Simulation summary

## tetragonal Mo1 Si2 (I4/mmm, no. 139), cadmium on the molybdenum site (CdMo)
r²SCAN results
Bader charge on Cd: 0.19 e
local magnetic moment on Cd: 0 μB
V_rel: 9.2 Å³
minimum Cd-Si distance: 2.72 Å
minimum Cd-Mo distance: 3.20 Å

## Bi monomer on monolayer MoSe2
transition-state theory on rev-vdW-DF2 with r2SCAN+rVV10's prefactor results
remark: the same calculation in r2SCAN+rVV10 missed its lab check on barriers; a closer site of lower spin may have been missed; only a scale, as the barrier is under 3 kT
Γ_hop per path in the easiest direction at 25 °C: 9.7e+10 s⁻¹
Γ_hop per path in the easiest direction at 100 °C: 1.3e+11 s⁻¹
Γ_hop per path in the easiest direction at 250 °C: 1.9e+11 s⁻¹
Γ_hop per path in the easiest direction at 400 °C: 2.4e+11 s⁻¹

## aqueous conversion of [VO(C3H3O4)(C3H4O4)(OH)]⁺ (distorted octahedral, singlet, ligand bound by 4 carboxyl O, protonated at carboxyl O ×3) to [VO(C3H3O4)(C3H4O4)(OH)(H2O)]⁺ (octahedral, singlet, ligand bound by 3 carboxyl O, protonated at carboxyl O ×3), balanced by liquid water; ligand, in any protonation state: malonate
ωB97M-V/SMD//B3LYP-D4 with no outer waters results
remark: not checked against measurements
standard free energy change ΔG° at 25 °C: 17.5 kJ/mol

## aqueous cleavage of the Si-N bond of Si(OSiH3)(NH2)2-NHSiH3 (a cluster model of silicon oxynitride) by HO2⁻ (keeping its O-O bond), 3 additional explicit water molecules, 1 M etchant, associative mechanism
ωB97M-V/SMD//B3LYP-D4 results
remark: this method missed its lab check; ωB97M-V's Si-N barriers are far below those from measured etch rates
gas-phase electronic contribution to the activation free energy at 25 °C: -69.9 kJ/mol
continuum solvation term of the activation Gibbs energy ΔG‡ at 25 °C: 39.6 kJ/mol
ZPE part of the Gibbs barrier (25 °C): 15.1 kJ/mol
ΔH_therm contribution to ΔG‡(25 °C): -5.0 kJ/mol
contribution of the entropy of activation to ΔG‡ at 25 °C (−TΔS‡): 65.3 kJ/mol

## wurtzite GaN (P63mc), Sc on Ga's site next to Sn on Ga's site, charge +1, atom: Sc with 4 N at 2.04 to 2.10 Å, part of the defect
r²SCAN results
ground-state Bader charge of Sc: 1.88 e

## Y2Si2O7 in non-crystalline form, reaction Si-O + NH3 → Si-NH2 + H-O of one molecule with one Si-O bond, local geometry of one site picked for a low-energy final state: 1.65 Å bond from the attacked Si (4 O ligands) to the leaving O (bound to 1 Si and 2 Y, angles to the bond 92° and 122°)
r2SCAN+rVV10 results
remark: a learned potential made the glass; other bonds change too; rough, as the saddle's unstable mode wasn't resolved
zero-point energy correction to the transition-state energy relative to the free gas and the empty glass: 0.11 eV

## amorphous In-Ga-Zn-O (In:Ga:Zn = 1:1:4), Zn atom (bonded to 4 O; 2.48 Å from the defect) (the higher in coupling of 2 such) at interstitial H (charge -1; as a hydroxyl; nearest metals Zn at 2.5 Å, Zn at 2.5 Å, Zn at 2.5 Å, Zn at 2.8 Å and Ga at 3.2 Å)
r²SCAN results
remark: such values missed their lab check; a learned potential made the glass; it may ionize in a larger cell; metals trap two of the electrons, and in HSE06 such forms are almost never as stable as charge +1
⁶⁷Zn NMR quadrupolar coupling parameter C_Q: 19.4 MHz
EFG tensor asymmetry: 0.80

## aqueous species AsO2(C3H2O4)(OH)²⁻, tetrahedral, singlet, ligand bound by 1 carboxyl O; ligand, in any protonation state: malonate
ωB97M-V/SMD//B3LYP-D4 with no outer waters results
energy of the highest occupied molecular orbital: -9.827 eV
E(LUMO) (may correspond to a diffuse state): 0.845 eV
implicit solvation energy: -773.7 kJ/mol
μ about the COM: 3.60 D